{"formula": "gas-phase reaction SnCl4(NHMe2) → SnCl4 + HNMe2", "xc": "a collision-limit estimate on PBE0-D3(BJ)", "remark": "not checked against measurements", "upper-limit estimate of log10(k∞ / s⁻¹) at T = 200 °C": 9.5, "upper-limit estimate of log10(k∞ / s⁻¹) at T = 300 °C": 11.0, "upper-limit estimate of log10(k∞ / s⁻¹) at T = 400 °C": 12.0}
{"formula": "gas-phase reaction Ni(CO)3(PMe3) → Ni(CO)3 + PMe3", "xc": "a collision-limit estimate on PBE0-D3(BJ)", "remark": "not checked against measurements", "upper-limit estimate of log10(k∞ / s⁻¹) at T = 200 °C": 3.1, "upper-limit estimate of log10(k∞ / s⁻¹) at T = 300 °C": 5.8, "upper-limit estimate of log10(k∞ / s⁻¹) at T = 400 °C": 7.8}
{"formula": "the gas-phase reaction SiMe3(OPh) → SiMe3 + OPh", "xc": "a collision-limit estimate on ωB97M-V//PBE0-D3(BJ)", "remark": "not checked against measurements", "upper-limit estimate of log10(k∞ / s⁻¹) at T = 200 °C": -27.9, "upper-limit estimate of log10(k∞ / s⁻¹) at T = 300 °C": -19.6, "upper-limit estimate of log10(k∞ / s⁻¹) at T = 400 °C": -13.8}
{"formula": "gas-phase reaction ScCl3(C2H4) → ScCl3 + C2H4", "xc": "a collision-limit estimate on ωB97M(2)//PBE0-D3(BJ)", "remark": "not checked against measurements", "upper-limit estimate of log10(k∞ / s⁻¹) at T = 200 °C": 7.7, "upper-limit estimate of log10(k∞ / s⁻¹) at T = 300 °C": 9.3, "upper-limit estimate of log10(k∞ / s⁻¹) at T = 400 °C": 10.3}
{"formula": "the gas-phase reaction SiMe3(NHEt) → SiMe3 + NHEt", "xc": "a collision-limit estimate on ωB97M(2)//PBE0-D3(BJ)", "remark": "not checked against measurements", "upper-limit estimate of log10(k∞ / s⁻¹) at T = 200 °C": -28.4, "upper-limit estimate of log10(k∞ / s⁻¹) at T = 300 °C": -20.1, "upper-limit estimate of log10(k∞ / s⁻¹) at T = 400 °C": -14.3}
{"formula": "gas-phase reaction Zr(NMe2)2(OH)2 → Zr(NMe2)2(OH) + OH", "xc": "a collision-limit estimate on PBE0-D3(BJ)", "remark": "not checked against measurements", "upper-limit estimate of log10(k∞ / s⁻¹) at T = 200 °C": -38.6, "upper-limit estimate of log10(k∞ / s⁻¹) at T = 300 °C": -28.9, "upper-limit estimate of log10(k∞ / s⁻¹) at T = 400 °C": -22.1}
{"formula": "gas-phase reaction TiH3 → TiH2 + H", "xc": "a collision-limit estimate on r²SCAN-D4//PBE0-D3(BJ)", "remark": "not checked against measurements", "upper-limit estimate of log10(k∞ / s⁻¹) at T = 200 °C": -11.1, "upper-limit estimate of log10(k∞ / s⁻¹) at T = 300 °C": -6.3, "upper-limit estimate of log10(k∞ / s⁻¹) at T = 400 °C": -2.9}
{"formula": "gas-phase reaction SiF3(Me-amd) → SiF2(Me-amd) + F", "case": "Me-amd: N,N'-dimethylacetamidinato", "xc": "a collision-limit estimate on PBE0-D3(BJ)", "remark": "not checked against measurements", "upper-limit estimate of log10(k∞ / s⁻¹) at T = 200 °C": -53.1, "upper-limit estimate of log10(k∞ / s⁻¹) at T = 300 °C": -40.7, "upper-limit estimate of log10(k∞ / s⁻¹) at T = 400 °C": -32.0}
{"formula": "gas-phase reaction HfCl3(OEt) → HfCl3 + OEt", "xc": "a collision-limit estimate on CCSD(T)//PBE0-D3(BJ)", "remark": "not checked against measurements", "upper-limit estimate of log10(k∞ / s⁻¹) at T = 200 °C": -39.3, "upper-limit estimate of log10(k∞ / s⁻¹) at T = 300 °C": -29.1, "upper-limit estimate of log10(k∞ / s⁻¹) at T = 400 °C": -21.9}
{"formula": "gas-phase reaction [Ga(SiH3)3]2 → 2 Ga(SiH3)3", "xc": "a collision-limit estimate on r²SCAN-D4//PBE0-D3(BJ)", "remark": "not checked against measurements", "upper-limit estimate of log10(k∞ / s⁻¹) at T = 200 °C": 9.4, "upper-limit estimate of log10(k∞ / s⁻¹) at T = 300 °C": 11.5, "upper-limit estimate of log10(k∞ / s⁻¹) at T = 400 °C": 12.9}
{"formula": "gas-phase reaction Al(hfac)3 → Al(hfac)2 + hfac", "case": "hfac: hexafluoroacetylacetonato", "xc": "a collision-limit estimate on PBE0-D3(BJ)", "remark": "not checked against measurements", "upper-limit estimate of log10(k∞ / s⁻¹) at T = 200 °C": -22.8, "upper-limit estimate of log10(k∞ / s⁻¹) at T = 300 °C": -15.0, "upper-limit estimate of log10(k∞ / s⁻¹) at T = 400 °C": -9.5}
{"formula": "gas-phase reaction MnCp(CO)2(NMe3) → MnCp(CO)2 + NMe3", "xc": "a collision-limit estimate on ωB97M-V//PBE0-D3(BJ)", "remark": "not checked against measurements; unsure, as CCSD(T) disagrees; a ground state's spin is unsure", "upper-limit estimate of log10(k∞ / s⁻¹) at T = 200 °C": 8.6, "upper-limit estimate of log10(k∞ / s⁻¹) at T = 300 °C": 10.7, "upper-limit estimate of log10(k∞ / s⁻¹) at T = 400 °C": 12.1}